Computed values

[LAK] Ga2NAs [P3m1], +0.5% biaxial strain in the (11-20) plane: theoretical E_gap = 0.00 eV
[DFT (PBEsol)] Ag₂Cs₂HfS₃Se [#1]: theoretical E_gap = 2.03 eV